DFT results

1. MoCl$_{5}$ adsorbate on a fluorinated m-ZrO$_{2}$(-111) slab, 18.0 F atoms/nm², associative (non-dissociative) adsorption at 0.75 nm⁻²: r2SCAN+rVV10 (remark: the surface is metastable, as it has a lower form; a bond of the surface opens) deformation energy of the surface 1.96 eV, ΔE$_{def}$ of the adsorbate 1.22 eV, adsorbate-slab interaction energy, excluding deformation energies -4.04 eV, ΔE$_{c}$,nl on adsorption (nonlocal dispersion term) -0.56 eV, change in zero-point energy upon adsorption 0.04 eV, highest adsorbate harmonic frequency 442 1/cm
2. CO on amorphous SiO$_{2}$ bearing 2.1 nm⁻² –OSi(CH3)3 and 2.1 nm⁻² OH, associative (non-dissociative) adsorption at 0.69 nm⁻²: r2SCAN+rVV10 (remark: one small patch, and a learned potential made the glass; the surface is metastable, as it has a lower form; at best metastable, as a reacted form is lower in r2SCAN+rVV10) deformation energy of the surface 0.02 eV, ΔE$_{def}$ of the adsorbate 0.00 eV, adsorbate-slab interaction energy, excluding deformation energies -0.23 eV, ΔE$_{c}$,nl on adsorption (nonlocal dispersion term) -0.15 eV, change in zero-point energy upon adsorption 0.03 eV, highest adsorbate harmonic frequency 2177 1/cm
3. Hf(NEtMe)4 adsorbed on bare W(110), associative (non-dissociative) adsorption at 0.67 nm⁻²: r2SCAN+rVV10 deformation energy of the surface 0.51 eV, ΔE$_{def}$ of the adsorbate 1.81 eV, adsorbate-slab interaction energy, excluding deformation energies -6.20 eV, ΔE$_{c}$,nl on adsorption (nonlocal dispersion term) -1.64 eV
4. CH$_{2}$F$_{2}$/RuAl(110), clean surface, associative (non-dissociative) adsorption at 1.00 nm⁻²: r2SCAN+rVV10 deformation energy of the surface 0.01 eV, ΔE$_{def}$ of the adsorbate 0.01 eV, adsorbate-slab interaction energy, excluding deformation energies -0.36 eV, ΔE$_{c}$,nl on adsorption (nonlocal dispersion term) -0.18 eV, change in zero-point energy upon adsorption 0.02 eV, highest adsorbate harmonic frequency 3122 1/cm